DFT results

According to HSE12, Li2InNiF8 (space group Cmmm) has a calculated band gap of 4.0 eV.
According to rev-vdW-DF2, VMo2TaSe8 (space group P3m1) (+1.5% uniaxial strain along [11-20]) has a calculated band gap of 0.0 eV.
At the PBEsol level, PdNi5Te6Se2 (space group R3m) (+2% biaxial strain in the (0001) plane, other dimensions held) shows a calculated band gap of 0.0 eV.
At the HSE06 level, InB3N4 (space group Amm2) (+0.75% biaxial strain in the (010) plane) shows a calculated band gap of 2.0 eV.
According to HSE06+D3(BJ), GaAlSe3 (space group Cmc21) has a calculated band gap of 2.6 eV.
At the DD-r2SCANH level, MgMnTeO6 (space group P312) (at 8 GPa) (remark: not the ground state) shows a calculated band gap of 4.3 eV.
According to r2SCAN, TiSTe (space group P2/m) has a calculated band gap of 0.0 eV.
According to HSEsol, CsKCu2C4 (space group P4/mmm) (+0.5% biaxial strain in the (001) plane) has a calculated band gap of 3.0 eV.